compound	symmetry	case	functional	remark	result
gas-phase reaction Cu(nacnac) → Cu + nacnac	-	nacnac: N,N'-dimethyl-2,4-pentanediiminato	PBE0-D3(BJ)	-	Cu-N distance to the leaving ligand in the reactant 1.844 Å; total Wiberg-Mayer bond order to the leaving ligand 0.78; Bader charge on the leaving ligand in the reactant -0.56 e; electronic dissociation energy to unrelaxed fragments 388 kJ/mol
wurtzite AlN with Gd on 8.33% of the cation sites	-	(0001) film at -3% biaxial strain, one quasi-random Al44Gd4N48 cell, single domain	PBEsol	the same calculation in r2SCAN+rVV10 missed its lab check	piezoelectric constant d33,f of a clamped film (along its normal) 2.91 pm/V
gas-phase reaction SnPh4 → SnPh3 + Ph	-	-	PBE0-D3(BJ)	-	Sn-C distance to the leaving ligand in the reactant 2.135 Å; total Wiberg-Mayer bond order to the leaving ligand 0.85; relaxed force constant of the bond that breaks 225 N/m; Bader charge on the leaving ligand in the reactant -0.41 e; electronic dissociation energy to unrelaxed fragments 348 kJ/mol
Al(CH3CH(CH2)CH3)3I* + TiI3* → Al(CH3CH(CH2)CH3)2I* + Ti(CH3CH(CH2)CH3)I3* on the Al-terminated Al3Ti(110) surface	-	-	rev-vdW-DF2	this method missed its lab check; only an estimate, as no saddle converged	activation barrier from the separately adsorbed reactants 1.10 eV
a-InGaZnO (In:Ga:Zn = 1:1:4)	-	O atom (bonded to 1 In, 1 Ga and 1 Zn; 3.55 Å from the defect) at an O vacancy holding one H (charge +1; as H on metal; the missing O was bonded to 1 Ga and 2 Zn; nearest metals Zn at 1.9 Å, Ga at 1.9 Å, Zn at 2.3 Å, Zn at 3.5 Å and In at 3.6 Å)	r²SCAN	not checked against measurements; a learned potential made the glass; without the cell's charged background, about 0.2 eV higher per unit of positive charge; with the core hole its sign may differ	initial-state O 1s binding-energy shift (relative to its element's mean in the defect-free film) -0.16 eV; initial-state O 1s binding-energy shift (relative to the same atom without the defect) 0.04 eV
(CH3)2NNH2(ads) → N(CH3)2(ads) + NH2(ads) on Ru(0001)	-	-	harmonic transition-state theory on optB88-vdW//rev-vdW-DF2	the same calculation in rev-vdW-DF2 missed its lab check on barriers	log10 of the forward rate constant in s⁻¹ (200 °C) 10.8; log10 of the forward rate constant in s⁻¹ (300 °C) 11.2; log10 of the forward rate constant in s⁻¹ (400 °C) 11.5; log10 of the backward rate constant in s⁻¹ (300 °C, per site at unit coverages) -2.6; log10 of the reaction probability per collision from the gas (300 °C) 0.0
isolated Ge⁰–Re⁰ atom pair	-	ΔE = E_pair − ΣE_atom, lowest electronic state identified	scalar-relativistic ωB97M-V	not checked against measurements; lacks spin-orbit coupling, which matters here	interaction energy (1 Å apart) 180.3 eV; interaction energy (1.1 Å apart) 113.9 eV; interaction energy (1.2 Å apart) 72.93 eV; interaction energy (1.3 Å apart) 47.05 eV; interaction energy (1.4 Å apart) 29.66 eV; interaction energy (1.5 Å apart) 17.99 eV
the reaction Ti(CH3)Cl3* + Al* → Ti(CH3)Cl2* + AlCl* on Al-terminated γ-TiAl(110)	-	-	rev-vdW-DF2	this method missed its lab check	activation barrier from the separately adsorbed reactants 0.23 eV
M-phase (P21/c) ZrO2 (010) film with 2 layers of metal ions and vacuum on both sides	-	nothing adsorbed on either face	one-shot HSE06 on r2SCAN+rVV10 orbitals and geometries	not checked against measurements; it may have no barrier to the lower form; only metastable	surface energy (mean of both faces) 1.98 J/m2; energy relative to the bulk monoclinic (P21/c) phase 1653.7 meV per cation
amorphous SiO2 with 4.1 OH per nm²	-	pyridine adsorbed, 1.45 nm² cell	optB88-vdW//r2SCAN+rVV10	not checked against measurements; one patch of a glass that a learned potential made; the slab has a lower form	molecular adsorption energy (negative if bound) -1.32 eV
missing O atom with 2 H atoms added, near the boundary of amorphous HfO2 on amorphous InGaZn4O7	-	0.6 Å from interface 1 on the amorphous InGaZn4O7 side	r²SCAN	one site in one model; a metastable level in HSE06; the glass itself may hold the carrier; the same calculation in HSE06 missed its lab check	transition level above valence band of amorphous InGaZn4O7 (+1/0) 0.88 eV
Σ5 (310)[001] symmetric tilt GB in CsCl-type NiAl with Ru on Ni sites	-	3.86 at/nm² of solute	PBEsol + Landauer transport	the same calculation in r2SCAN missed its lab check on pure metals' clean boundaries; may not be converged	specific resistance added to the clean boundary's 0.065 fΩ m²; specific resistance 0.621 fΩ m²; mean electron reflection probability 38.5 %; Landauer conductance per area 0.6197 ×10¹⁵ S/m²
rutile TiO2 supercell (8 formula units) containing 1 oxygen vacancy and 2 La substituting for Ti	-	(110) film at a biaxial strain of 0%, lowest-energy atomic arrangement found, space group P1, ideal rutile basis with a ≤ b	PBEsol	not checked against measurements; the rutile cell is partly reconstructed; for one orientation of the dopants; undoped rutile TiO2 comes out much too soft; includes local shifts around the defects	mean polar displacement of Ti along a 0.040 Å; mean polar displacement of Ti along b 0.031 Å; mean polar displacement of Ti along c 0.027 Å; ionic polarization from formal charges 6.2 μC/cm²
Sr2Au6Ga3	No. 167	geometry optimized at the r²SCAN level	PBEsol + Boltzmann transport with a constant mean free path	the same calculation in r2SCAN missed its lab check	apparent carrier density from the size of the mean Hall coefficient at 295 K 1.06 ×10²² cm⁻³; Hall mobility at 295 K per nm of mean free path 2.35 cm²/(V s)
α-aluminum fluoride	No. 167	Ru interstitial, Δμ_i = 0 for all elements, relative to the elemental phases	HSE06	a lower state may be missing; the guest may have taken a host atom's site; a hybrid suits this metal reservoir poorly; not checked against measurements	formation energy with Fermi level at valence band top (charge +4) -8.37 eV; formation energy with Fermi level at valence band top (charge +3) -7.64 eV
aluminum (Al)	No. 225	step running along the [010] direction on the (100) facet, obtained from the unreconstructed stepped (301) surface with single-layer steps and 6.0 Å terraces	PBEsol	rough, as it depends on the slab's thickness; such dipoles came out smaller than the few measured ones	step dipole moment per period (positive if it lowers the work function) 0.047 D